Computed values

orthorhombic diniobium pentoxide (space group Pmmn) by DFT-r2SCAN → E − E(I4/mmm) -154.9 meV atom⁻¹
tetragonal CsAgO (space group I4/mmm), initially I4/m by MACE-MPA-0 (machine-learned potential) → E − E(I4/mmm) 0.00 meV atom⁻¹
orthorhombic ditantalum pentoxide (space group Cmmm) by vdW-DF2 → E − E(I4/mmm) -146.2 meV atom⁻¹